Zr5Si2Te in I4/mcm, (001) surface, ending in Te over 2 Zr and, on the other side, ending in 2 Zr over ZrSi2
functional: r²SCAN
surface energy averaged over both terminations: 1.32 J/m^2
mean direction-averaged surface stress (tensile positive): 1.0 N/m

Pd3Ag2S in P4132, (110) surface, ending in Ag2S over 2 Pd and, on the other side, ending in 2 Ag over 2 Pd
functional: r²SCAN
surface energy averaged over both terminations: 1.02 J/m^2
mean direction-averaged surface stress (tensile positive): 1.2 N/m

tetragonal ZnPd$_5$P(100) surface in P4/mmm, Pd$_2$Zn-terminated, with Pd$_3$P beneath and, on the other side, Pd$_3$P-terminated, with Pd$_2$Zn beneath
functional: r²SCAN
surface energy averaged over both terminations: 1.52 J/m^2
mean direction-averaged surface stress (tensile positive): 1.8 N/m

melilite-type CoCa$_2$Si$_2$O$_7$(110) surface, SiO-terminated, with 2 O beneath and, on the other side, Ca-terminated, with 2 O beneath
functional: r²SCAN+U
surface energy averaged over both terminations: 1.24 J/m^2
E$_{SS}$ − E$_V$ (filled surface states): 0.17 eV
surface LUMO depth below the bulk conduction band minimum: 0.97 eV
mean direction-averaged surface stress (tensile positive): -0.2 N/m

tetragonal CrMnGeO$_6$(101) surface in P4$_2$nm, O-terminated, with Ge, O, O and Mn beneath and, on the other side, O-terminated, with Cr, O, O and Mn beneath
functional: r²SCAN+U
surface energy averaged over both terminations: 1.28 J/m^2
E$_{SS}$ − E$_V$ (filled surface states): 0.35 eV
mean direction-averaged surface stress (tensile positive): -0.7 N/m

orthorhombic Pd$_2$Y$_3$Si$_3$(001) surface in Cmcm, Y-terminated, with Pd beneath and, on the other side, YSi-terminated, with Y beneath
functional: r²SCAN
surface energy averaged over both terminations: 1.29 J/m^2
mean direction-averaged surface stress (tensile positive): 1.2 N/m

CaPt5 in P6/mmm, (0001) surface, ending in 3 Pt over CaPt2 and, on the other side, ending in CaPt2 over 3 Pt
functional: r²SCAN
surface energy averaged over both terminations: 1.87 J/m^2
mean direction-averaged surface stress (tensile positive): 2.0 N/m

shandite Sn$_2$Co$_3$S$_2$(10$\bar{1}$1) surface, CoSn-terminated, with S beneath and, on the other side, S-terminated, with Co$_2$Sn beneath
functional: r²SCAN
surface energy averaged over both terminations: 1.15 J/m^2
mean direction-averaged surface stress (tensile positive): 0.9 N/m

monoclinic Pd$_3$SrBa$_7$(11$\bar{1}$) surface in Cm, terminated by 2 Ba, with 2 Pd beneath and, on the other side, terminated by 2 Ba, with Pd, 2 Ba and Sr beneath
functional: r²SCAN+rVV10
surface energy averaged over both terminations: 0.46 J/m^2
mean direction-averaged surface stress (tensile positive): 0.1 N/m

tetragonal AlZn$_2$MgBa(101) surface in I$\bar{4}$m2, terminated by a half-occupied layer of Ba, with Mg beneath and, on the other side, terminated by a half-occupied layer of Ba, with Al beneath
functional: r²SCAN
surface energy averaged over both terminations: 0.88 J/m^2
mean direction-averaged surface stress (tensile positive): 0.4 N/m

orthorhombic Ca$_5$Te$_3$O$_{14}$(110) surface in Cmce, O-terminated, with Ca beneath and, on the other side, O-terminated, with O and 2 O beneath
functional: r²SCAN
surface energy averaged over both terminations: 1.34 J/m^2
E$_{SS}$ − E$_V$ (filled surface states): 0.89 eV
mean direction-averaged surface stress (tensile positive): -0.3 N/m

hexagonal Ga$_2$NiZr$_6$(0001) surface in P$\bar{6}$2m, Zr$_3$Ga$_2$-terminated, with Zr$_3$Ni beneath and, on the other side, Zr$_3$Ni-terminated, with Zr$_3$Ga$_2$ beneath
functional: r²SCAN
surface energy averaged over both terminations: 1.81 J/m^2
mean direction-averaged surface stress (tensile positive): 1.8 N/m